| Compound | System | Theory | Remark | Result |
|---|---|---|---|---|
| Al2O3 | C migration by the vacancy mechanism, θ-phase, on O's site, paired with a vacancy of O, charge -2 | r2SCAN | At the highest saddle the closed shell isn't the lowest electronic state; this method missed its lab check | ΔEm ([0 1 0] direction) 4.02 eV |
| 3C-SiC | interstitial arsenic (As_i) diffusion, q = +1, unpaired electrons: 2 | RPA+ on HSE06's orbitals | If the spin changes on the way, to 0 unpaired electrons, the barrier in r2SCAN could be as low as 3.18 eV; If the spin changes on the way, to 0 unpaired electrons, the barrier in HSE06 could be as low as 3.10 eV; The program warned of lost_moment; this method missed its lab check | 3D migration barrier 3.15 eV |